Calculated properties

| Formula | Symmetry | Functional | Remark | Result |
|---|---|---|---|---|
| Pt5NiAu4 | #123 | EAM (force field) | doubtful: it relaxed to a cell whose proportions differ from the given one's by over 8% | shear modulus (Hill average) 40.02 GPa; Young's modulus (Hill average) 113.1 GPa; elastic constant C11 269.2 GPa; elastic constant C12 177.6 GPa; elastic constant C13 205.5 GPa; elastic constant C33 245.7 GPa |
| CdIrSn2 | #63 | PET-OMat-S (machine-learned potential) | - | shear modulus (Hill average) 35.87 GPa; Young's modulus (Hill average) 94.93 GPa; Poisson's ratio (Hill average) 0.323; longitudinal speed of sound in a polycrystal 3.628 km/s; transverse speed of sound in a polycrystal 1.854 km/s; elastic Debye temperature 222.2 K |